DFT results

amorphous In-Ga mixed oxide with a molar In-to-Ga ratio of 2:1, O atom (of a hydroxyl; neighbours Ga at 1.91 Å (which has 5 O), In at 2.32 Å (6 O); H at 0.973 Å; 0.97 Å from the defect) at interstitial H (charge +1; as a hydroxyl; nearest metals Ga at 2.4 Å, In at 2.7 Å, Ga at 2.8 Å, Ga at 3.0 Å and In at 3.2 Å), 1 eV line broadening, absolute energy scale set by the measured peak of ZnO by LAK with a full core hole on r²SCAN geometries (remark: such values missed their lab check; a learned potential made the glass) -> O K-edge onset energy (σ = 0.25 Mb) 533.59 eV, centroid energy of the O K-edge absorption spectrum between 528 and 548 eV 539.20 eV, energy of the 1st of 2 peaks in the oxygen K-edge X-ray absorption spectrum 536.4 eV, O K-edge photoabsorption peak location (no. 2 of 2) 539.6 eV
amorphous In-Zn mixed oxide with a molar In-to-Zn ratio of 1:5, O atom (neighbours Zn at 1.97 Å (which has 4 O), Zn at 1.98 Å (4 O), Zn at 2.09 Å (4 O), In at 2.10 Å (6 O)), sample 6, generated by quenching, no defect introduced, smeared by 1 eV, energy axis anchored to the peak position measured for ZnO by LAK with a full core hole on r²SCAN geometries (remark: such values missed their lab check; a learned potential made the glass) -> O K-edge onset energy (σ = 0.25 Mb) 532.12 eV, centroid energy of the O K-edge absorption spectrum between 528 and 548 eV 538.65 eV, energy of the 1st of 4 peaks in the oxygen K-edge X-ray absorption spectrum 533.7 eV, O K-edge photoabsorption peak location (no. 2 of 4) 537.9 eV, E_peak (O K-edge absorption, peak 3 of 4) 543.5 eV, O K-edge NEXAFS peak position (4th of 4) 547.2 eV
amorphous Ga-Zn mixed oxide with a molar Ga-to-Zn ratio of 1:2, O atom (neighbours Ga at 1.84 Å (which has 4 O), Ga at 1.89 Å (4 O), Ga at 1.90 Å (4 O)), sample 2, generated by quenching, no defect introduced, smeared by 1 eV, energy axis anchored to the peak position measured for ZnO by LAK with a full core hole on r²SCAN geometries (remark: such values missed their lab check; a learned potential made the glass) -> O K-edge onset energy (σ = 0.25 Mb) 533.21 eV, centroid energy of the O K-edge absorption spectrum between 528 and 548 eV 538.77 eV, energy of the 1st of 2 peaks in the oxygen K-edge X-ray absorption spectrum 535.2 eV, O K-edge photoabsorption peak location (no. 2 of 2) 537.6 eV
amorphous In-Zn mixed oxide with a molar In-to-Zn ratio of 5:1, O atom (neighbours Zn at 1.99 Å (which has 4 O), In at 2.10 Å (5 O), In at 2.20 Å (5 O), In at 2.38 Å (5 O); 3.97 Å from the defect) at an O vacancy (charge +2; the missing O was bonded to 4 In; nearest metals In at 2.2 Å, In at 2.2 Å, In at 2.4 Å, In at 2.4 Å and In at 3.0 Å), 1 eV line broadening, absolute energy scale set by the measured peak of ZnO by LAK with a full core hole on r²SCAN geometries (remark: such values missed their lab check; a learned potential made the glass) -> O K-edge onset energy (σ = 0.25 Mb) 531.42 eV, centroid energy of the O K-edge absorption spectrum between 528 and 548 eV 538.07 eV, energy of the 1st of 3 peaks in the oxygen K-edge X-ray absorption spectrum 533.3 eV, O K-edge photoabsorption peak location (no. 2 of 3) 538.3 eV, E_peak (O K-edge absorption, peak 3 of 3) 540.7 eV